DFT results

An O atom (bonded to 1 In, 1 Ga and 2 Zn at 1.93 to 2.15 Å) in low-density non-crystalline InGaZnO4 (mass density 4.75 g/cm³) (quenched sample no. 4, free of defects) was studied in r2SCAN (remark: such values missed their lab check; a learned potential made the glass), where its ¹⁷O quadrupolar coupling constant C_Q equals 1.93 MHz and its EFG asymmetry parameter η equals 0.73.